Computed values

tetragonal CuIn<sub>2</sub>Pt<sub>2</sub>SbZr<sub>3</sub>(101) slab [I-4m2] by DFT (r2SCAN) (remark: may be polar) -> γ<sub>surf</sub> 1.76 J/m²
ThRuTe [F-43m], (331) surface by DFT (r2SCAN) (remark: may be polar) -> γ<sub>surf</sub> 0.95 J/m²
LaYO2F2 [R3m], (11-20) surface by DFT (r2SCAN) -> γ<sub>surf</sub> 0.96 J/m²
A15 Nb3Pt [Pm-3n], (211) surface by DFT (r2SCAN) -> γ<sub>surf</sub> 2.54 J/m²
trigonal Ba<sub>6</sub>CuPd(10-10) slab [P-31c] by DFT (r2SCAN) -> γ<sub>surf</sub> 0.36 J/m²
tetragonal CHf<sub>3</sub>O<sub>8</sub>(112) slab [I-42m] by DFT (r2SCAN) -> γ<sub>surf</sub> 0.56 J/m²
triclinic In<sub>4</sub>O<sub>12</sub>Sn<sub>3</sub>(112) slab [P-1] by DFT (r2SCAN) -> γ<sub>surf</sub> 0.95 J/m²
monoclinic HfNb<sub>3</sub>Se<sub>2</sub>(001) slab [Cm] by r2SCAN+rVV10 -> γ<sub>surf</sub> 0.70 J/m²
NaCu4Zn5Sn2 [P4/mbm], (201) surface by DFT (r2SCAN) -> γ<sub>surf</sub> 0.80 J/m²
monoclinic Ca<sub>2</sub>La<sub>3</sub>N<sub>4</sub>(31-2) slab [C2/m] by DFT (r2SCAN) -> γ<sub>surf</sub> 0.60 J/m²
pyrochlore Ce<sub>2</sub>La<sub>2</sub>O<sub>7</sub>(331) slab by r2SCAN+rVV10 (remark: may be polar) -> γ<sub>surf</sub> 1.24 J/m²
tetragonal CaF<sub>2</sub>Ga<sub>2</sub>S<sub>5</sub>Sr<sub>2</sub>(001) slab [I-4m2] by r2SCAN+rVV10 -> γ<sub>surf</sub> 0.22 J/m²